DFT results

Hf-Ti-Bi compound HfTi4Bi4 (space group I4/m, no. 87); r2SCAN meta-GGA; plasma frequency anisotropy ωp,mid/ωp,max along the principal axes: 0.39; solar absorptance of a flat surface: 51 %; luminous transmittance in daylight (200 nm film): 0.00 %; plasmonic quality factor −ε1/ε2 at 555 nm: 0.00; reflectivity R(λ = 555 nm): 47 %; difference in reflectivity between polarization directions at a wavelength of 555 nm: 5 points
cobalt lead silicide CoPbSi (space group F-43m, no. 216); r2SCAN meta-GGA; plasma frequency anisotropy ωp,mid/ωp,max along the principal axes: 1; solar absorptance of a flat surface: 43 %; luminous transmittance in daylight (200 nm film): 0.00 %; plasmonic quality factor −ε1/ε2 at 555 nm: 0.33; reflectivity R(λ = 555 nm): 59 %; difference in reflectivity between polarization directions at a wavelength of 555 nm: 0 points
calcium gallium germanide CaGaGe (space group P63/mmc, no. 194); r2SCAN meta-GGA; plasma frequency anisotropy ωp,mid/ωp,max along the principal axes: 0.63; solar absorptance of a flat surface: 49 %; luminous transmittance in daylight (200 nm film): 0.00 %; plasmonic quality factor −ε1/ε2 at 555 nm: 0.00; reflectivity R(λ = 555 nm): 51 %; difference in reflectivity between polarization directions at a wavelength of 555 nm: 0 points
bismuth sulfide Bi3S4 (space group R-3m, no. 166); r2SCAN meta-GGA; plasma frequency anisotropy ωp,mid/ωp,max along the principal axes: 1; solar absorptance of a flat surface: 56 %; luminous transmittance in daylight (10 nm film): 35 %; plasmonic quality factor −ε1/ε2 at 633 nm: 0.00; reflectivity R(λ = 633 nm): 34 %; difference in reflectivity between polarization directions at a wavelength of 633 nm: 4 points
Sb (space group Im-3m, no. 229); r2SCAN+rVV10; plasma frequency anisotropy ωp,mid/ωp,max along the principal axes: 1; solar absorptance of a flat surface: 13 %; luminous transmittance in daylight (200 nm film): 0.00 %; plasmonic quality factor −ε1/ε2 at 555 nm: 1.56; reflectivity R(λ = 555 nm): 84 %; difference in reflectivity between polarization directions at a wavelength of 555 nm: 0 points
Ge2SbTe4 (space group C2/m, no. 12); r2SCAN+rVV10; plasma frequency anisotropy ωp,mid/ωp,max along the principal axes: 0.89; solar absorptance of a flat surface: 45 %; luminous transmittance in daylight (200 nm film): 0.00 %; plasmonic quality factor −ε1/ε2 at 555 nm: 0.00; reflectivity R(λ = 555 nm): 59 %; difference in reflectivity between polarization directions at a wavelength of 555 nm: 9 points
Hf-Au-Al compound Hf2AuAl3 (space group R-3m, no. 166); r2SCAN meta-GGA; plasma frequency anisotropy ωp,mid/ωp,max along the principal axes: 0.88; solar absorptance of a flat surface: 44 %; luminous transmittance in daylight (10 nm film): 22 %; plasmonic quality factor −ε1/ε2 at 633 nm: 0.00; reflectivity R(λ = 633 nm): 52 %; difference in reflectivity between polarization directions at a wavelength of 633 nm: 7 points
Sc2Ti2N3 (space group C2/m); r2SCAN meta-GGA; plasma frequency anisotropy ωp,mid/ωp,max along the principal axes: 0.86; solar absorptance of a flat surface: 50 %; luminous transmittance in daylight (10 nm film): 31 %; plasmonic quality factor −ε1/ε2 at 633 nm: 0.00; reflectivity R(λ = 633 nm): 44 %; difference in reflectivity between polarization directions at a wavelength of 633 nm: 6 points
Bi (space group Im-3m, no. 229); r2SCAN+rVV10; plasma frequency anisotropy ωp,mid/ωp,max along the principal axes: 1; solar absorptance of a flat surface: 16 %; luminous transmittance in daylight (200 nm film): 0.00 %; plasmonic quality factor −ε1/ε2 at 555 nm: 1.35; reflectivity R(λ = 555 nm): 79 %; difference in reflectivity between polarization directions at a wavelength of 555 nm: 0 points
strontium bismuth manganese oxide SrBiMn2O6 (space group I4mm, no. 107); r2SCAN+rVV10; plasma frequency anisotropy ωp,mid/ωp,max along the principal axes: 0.92; solar absorptance of a flat surface: 72 %; luminous transmittance in daylight (10 nm film): 81 %; plasmonic quality factor −ε1/ε2 at 633 nm: 0.00; reflectivity R(λ = 633 nm): 19 %; difference in reflectivity between polarization directions at a wavelength of 633 nm: 5 points
Mg-Pd compound MgPd2 (space group Pnma, no. 62); r2SCAN meta-GGA; plasma frequency anisotropy ωp,mid/ωp,max along the principal axes: 0.99; solar absorptance of a flat surface: 35 %; luminous transmittance in daylight (10 nm film): 28 %; plasmonic quality factor −ε1/ε2 at 633 nm: 0.52; reflectivity R(λ = 633 nm): 64 %; difference in reflectivity between polarization directions at a wavelength of 633 nm: 5 points
tantalum boride Ta5B6 (space group Cmmm, no. 65); r2SCAN meta-GGA; plasma frequency anisotropy ωp,mid/ωp,max along the principal axes: 0.96; solar absorptance of a flat surface: 40 %; luminous transmittance in daylight (10 nm film): 24.3 %; plasmonic quality factor −ε1/ε2 at 555 nm: 0.01; reflectivity R(λ = 555 nm): 52 %; difference in reflectivity between polarization directions at a wavelength of 555 nm: 5 points
molybdenum nickel silicide Mo12NiSi3 (space group Pmmm, no. 47); r2SCAN meta-GGA; plasma frequency anisotropy ωp,mid/ωp,max along the principal axes: 0.99; solar absorptance of a flat surface: 35 %; luminous transmittance in daylight (200 nm film): 0.00 %; plasmonic quality factor −ε1/ε2 at 555 nm: 0.00; reflectivity R(λ = 555 nm): 60 %; difference in reflectivity between polarization directions at a wavelength of 555 nm: 2 points
Fe-Zn compound Fe4Zn5 (space group I4/mmm, no. 139); r2SCAN meta-GGA; plasma frequency anisotropy ωp,mid/ωp,max along the principal axes: 0.91; solar absorptance of a flat surface: 35 %; luminous transmittance in daylight (10 nm film): 28 %; plasmonic quality factor −ε1/ε2 at 633 nm: 0.30; reflectivity R(λ = 633 nm): 57 %; difference in reflectivity between polarization directions at a wavelength of 633 nm: 6 points
BiIn2Te3 (space group P-3m1); r2SCAN+rVV10; plasma frequency anisotropy ωp,mid/ωp,max along the principal axes: 0.98; solar absorptance of a flat surface: 36 %; luminous transmittance in daylight (10 nm film): 16 %; plasmonic quality factor −ε1/ε2 at 633 nm: 0.23; reflectivity R(λ = 633 nm): 68 %; difference in reflectivity between polarization directions at a wavelength of 633 nm: 1 points
Zr-In-Bi compound Zr5InBi3 (space group P63/mcm, no. 193); r2SCAN+rVV10; plasma frequency anisotropy ωp,mid/ωp,max along the principal axes: 0.91; solar absorptance of a flat surface: 44 %; luminous transmittance in daylight (10 nm film): 27 %; plasmonic quality factor −ε1/ε2 at 1550 nm: 0.00; reflectivity R(λ = 1550 nm): 66 %; difference in reflectivity between polarization directions at a wavelength of 1550 nm: 4 points
CrB-type GaSc; r2SCAN meta-GGA; plasma frequency anisotropy ωp,mid/ωp,max along the principal axes: 0.91; solar absorptance of a flat surface: 48 %; luminous transmittance in daylight (10 nm film): 36 %; plasmonic quality factor −ε1/ε2 at 633 nm: 0.15; reflectivity R(λ = 633 nm): 51 %; difference in reflectivity between polarization directions at a wavelength of 633 nm: 22 points
niobium cobalt boride NbCo2B (space group P21/c, no. 14); r2SCAN meta-GGA; plasma frequency anisotropy ωp,mid/ωp,max along the principal axes: 0.88; solar absorptance of a flat surface: 42 %; luminous transmittance in daylight (10 nm film): 14 %; plasmonic quality factor −ε1/ε2 at 633 nm: 0.00; reflectivity R(λ = 633 nm): 57 %; difference in reflectivity between polarization directions at a wavelength of 633 nm: 3 points
iron cobalt silicide Fe3Co4Si (space group R-3m, no. 166); r2SCAN meta-GGA; plasma frequency anisotropy ωp,mid/ωp,max along the principal axes: 1; solar absorptance of a flat surface: 41 %; luminous transmittance in daylight (200 nm film): 0.00 %; plasmonic quality factor −ε1/ε2 at 555 nm: 0.00; reflectivity R(λ = 555 nm): 53 %; difference in reflectivity between polarization directions at a wavelength of 555 nm: 4 points
yttrium rhodium germanide YRhGe2 (space group Cmcm, no. 63); r2SCAN meta-GGA; plasma frequency anisotropy ωp,mid/ωp,max along the principal axes: 0.90; solar absorptance of a flat surface: 43 %; luminous transmittance in daylight (10 nm film): 35 %; plasmonic quality factor −ε1/ε2 at 800 nm: 0.209; reflectivity R(λ = 800 nm): 58 %; difference in reflectivity between polarization directions at a wavelength of 800 nm: 19 points
Li2Ni12Si7 (space group P-6); r2SCAN meta-GGA; plasma frequency anisotropy ωp,mid/ωp,max along the principal axes: 0.83; solar absorptance of a flat surface: 40 %; luminous transmittance in daylight (10 nm film): 23 %; plasmonic quality factor −ε1/ε2 at 633 nm: 0.12; reflectivity R(λ = 633 nm): 58 %; difference in reflectivity between polarization directions at a wavelength of 633 nm: 1 points
Tm-Zn compound TmZn3 (space group Pnma, no. 62); r2SCAN meta-GGA; plasma frequency anisotropy ωp,mid/ωp,max along the principal axes: 0.89; solar absorptance of a flat surface: 39 %; luminous transmittance in daylight (200 nm film): 0.00 %; plasmonic quality factor −ε1/ε2 at 555 nm: 0.11; reflectivity R(λ = 555 nm): 55 %; difference in reflectivity between polarization directions at a wavelength of 555 nm: 13 points
Ru-Rh compound Ru5Rh4 (space group R-3m, no. 166); r2SCAN+rVV10; plasma frequency anisotropy ωp,mid/ωp,max along the principal axes: 1; solar absorptance of a flat surface: 22 %; luminous transmittance in daylight (10 nm film): 7 %; plasmonic quality factor −ε1/ε2 at 1550 nm: 0.96; reflectivity R(λ = 1550 nm): 88 %; difference in reflectivity between polarization directions at a wavelength of 1550 nm: 1 points
La-Cu-Al compound LaCu3Al2 (space group Cmmm, no. 65); r2SCAN meta-GGA; plasma frequency anisotropy ωp,mid/ωp,max along the principal axes: 0.88; solar absorptance of a flat surface: 39 %; luminous transmittance in daylight (200 nm film): 0.00 %; plasmonic quality factor −ε1/ε2 at 555 nm: 0.14; reflectivity R(λ = 555 nm): 55 %; difference in reflectivity between polarization directions at a wavelength of 555 nm: 10 points